Computed values

Crystal, Space group, Functional, Calculated onset above band gap [eV], Onset of direct absorption at 10 per μm [eV], Direct absorption at 589 nm [per μm], Efficiency of an ideal solar cell 0.5 μm thick by direct absorption [%]
K4OBrCl, Cmcm, r2SCAN+rVV10 shifted to the HSE06 gap, 0.52, 6.01, 0.00, 11.5
RbCuCl4, C2/c, r2SCAN+rVV10 shifted to the HSE06 gap, 0.05, 2.18, 3.6, 23.9